Simulation summary

Compound  Method  Conduction band step from In0.5625Ga0.4375As0.625P0.375 to In0.9375Al0.0625As0.5625P0.4375 [eV]  Valence band step from In0.9375Al0.0625As0.5625P0.4375 to In0.5625Ga0.4375As0.625P0.375 [eV]  Calculated band gap Eg of In0.5625Ga0.4375As0.625P0.375 [eV]  Calculated band gap Eg of In0.9375Al0.0625As0.5625P0.4375 [eV]
In0.5625Ga0.4375As0.625P0.375/In0.9375Al0.0625As0.5625P0.4375 on InP(110)  HSE06 with spin–orbit coupling  0.0557  0.00458  0.859  0.919